DFT results

- RuMgLa2Sr2O8 (P-1, no. 2): DFT-r2SCAN bulk modulus K 132 GPa
- ScTiSn (P4/nmm): DFT-r2SCAN bulk modulus K 88 GPa
- TlMo3Se3 (P63/m): DFT-r2SCAN bulk modulus K 41 GPa
- zirconium vanadium fluoride ZrVF6 (Fm-3m, no. 225): r2SCAN+U bulk modulus K 82 GPa
- manganese cobalt silicide Mn3CoSi4 (R3, no. 146): DFT-r2SCAN bulk modulus K 187 GPa
- intermetallic TmBe13 (Fm-3c, no. 226): DFT-r2SCAN bulk modulus K 115 GPa
- WP2O7 (P21, no. 4): r2SCAN+U bulk modulus K 69 GPa
- strontium manganese copper arsenide Sr3Mn2Cu2As4 (P-3m1, no. 164): DFT-r2SCAN bulk modulus K 61 GPa
- intermetallic LaCoIr (C2/m, no. 12): DFT-r2SCAN bulk modulus K 129 GPa
- La6Mg23N (Fm-3m): DFT-r2SCAN bulk modulus K 41 GPa
- Ca2WO5 (C2): DFT-r2SCAN bulk modulus K 85 GPa
- magnesium cobalt vanadium oxide Mg14CoVO16 (Pmmm, no. 47): r2SCAN+U bulk modulus K 170 GPa
- palladium zinc antimonide Pd6ZnSb (P4/mmm, no. 123): DFT-r2SCAN bulk modulus K 167 GPa
- intermetallic TiTaFeRu (P4mm, no. 99): DFT-r2SCAN bulk modulus K 210 GPa
- ZrPo (P63/mmc, no. 194): DFT-r2SCAN bulk modulus K 86 GPa
- intermetallic Y3Mg3IrCu2 (P-62m, no. 189): DFT-r2SCAN bulk modulus K 70 GPa
- intermetallic Rh2Ga9 (Pc, no. 7): DFT-r2SCAN bulk modulus K 100 GPa
- intermetallic Ti4Ir2Pd3 (C2/m, no. 12): DFT-r2SCAN bulk modulus K 193 GPa
- calcium gallium oxide CaGa4O7 (Pmn21, no. 31): DFT-r2SCAN bulk modulus K 20 GPa
- hafnium niobium germanide HfNb2Ge (Cmcm, no. 63): DFT-r2SCAN bulk modulus K 161 GPa
- BaAgAuGe2 (I-4m2): DFT-r2SCAN bulk modulus K 69 GPa
- hafnium zirconium tin nitride HfZr3Sn2N2 (P3m1, no. 156): DFT-r2SCAN bulk modulus K 151 GPa
- intermetallic Nb2RhIr (P4/mmm, no. 123): DFT-r2SCAN bulk modulus K 255 GPa
- calcium gallium nitride Ca3GaN (Pm-3m, no. 221): DFT-r2SCAN bulk modulus K 55 GPa